compound, symmetry, system, functional, length of the defect's H-Zr bond [angstrom]
HfZrO4, Pc, "Ti on Hf's site next to interstitial H, polar orthorhombic phase, Hf and Zr in alternate (001) planes, charge -3, C1 symmetry", RPBE at r2SCAN's lattice, 1.958